Simulation summary

inward diffusion of P at the Ir(111) surface (1.7 P atoms/nm², from its most stable site on the surface to that 2.15 to 4.3 Å deep) was studied in r2SCAN+rVV10 + harmonic transition-state theory on rescaled rev-vdW-DF2 geometries and vibrations (remark: not checked against measurements; the saddle leads to a state with a displaced host atom), where its log₁₀[k(200 °C)/s⁻¹] equals -46.7, its log₁₀[k(300 °C)/s⁻¹] equals -36.3 and its log₁₀[k(400 °C)/s⁻¹] equals -29.1.
near-surface C out-diffusion in Ru(101̄0) (1.4 C atoms/nm², from the lowest-energy site at a depth of 2.15–4.3 Å to the lowest-energy site within 2.15 Å below the surface) was studied in BEEF-vdW + harmonic transition-state theory on rescaled rev-vdW-DF2 geometries and vibrations, where its log₁₀[k(200 °C)/s⁻¹] equals -3.1, its log₁₀[k(300 °C)/s⁻¹] equals -0.3 and its log₁₀[k(400 °C)/s⁻¹] equals 1.7.
near-surface O out-diffusion in Rh(111) (least strongly bound atom of the O adlayer (10.6 nm⁻², 6 per cell), from its lowest-energy site within 2.15 Å below the surface to its lowest-energy adsorption site, other adatoms remaining on the surface) was studied in RPBE + harmonic transition-state theory on rescaled rev-vdW-DF2 geometries and vibrations (remark: not checked against measurements; the saddle leads to a state with a displaced host atom), where its log₁₀[k(200 °C)/s⁻¹] equals 9.5, its log₁₀[k(300 °C)/s⁻¹] equals 10.1 and its log₁₀[k(400 °C)/s⁻¹] equals 10.6.
outward diffusion of N at the Mo(110) surface (the most weakly bound atom of an adsorbed layer of 5.3 N atoms/nm² (3 per cell), with the others left on the surface, from its most stable site 2.15 to 4.3 Å deep to that up to 2.15 Å deep) was studied in r2SCAN+rVV10 + harmonic transition-state theory on rescaled rev-vdW-DF2 geometries and vibrations (remark: not checked against measurements), where its log₁₀[k(200 °C)/s⁻¹] equals -1.9, its log₁₀[k(300 °C)/s⁻¹] equals 0.7 and its log₁₀[k(400 °C)/s⁻¹] equals 2.5.